maxwellite-type NaFeSO4F | r2SCAN+U shifted to the HSE06 gap | refractive index at 589 nm (at 4° from a): 1.61 | refractive index at 589 nm (nearly perpendicular to the ab plane): 1.62 | refractive index at 589 nm (along b): 1.63